Crystal; Case; Functional; Remark; Peak force opposing H2O ejection [eV/Å]; Upward displacement of the H2O at maximum restoring force [Å]; Outgoing polar angle θ_out of H2O at the point of escape [deg]; E_trans,∥(H2O) on clearing the surface [eV]; Internal kinetic energy of H2O at the moment of escape [eV]; Kinetic energy E_k of the slab as the H2O comes free of the surface [eV]
initially bare amorphous InGaZnO4, then modified (added HF: 7.7 per nm²); recoil ejection of H2O from the surface, kick along the outward normal to the group H2O as a whole, which has 1 O-Zn bond to the surface and whose O lies 0.65 Å below the highest atom, 1.16 nm² cell at 0 K, one trajectory after a recoil of 1.765 eV; r2SCAN molecular dynamics; "may be off, as the trajectory didn't conserve energy well; a learned potential made the glass"; 1.10; 0.43; 19; 0.04; 0.01; 0.13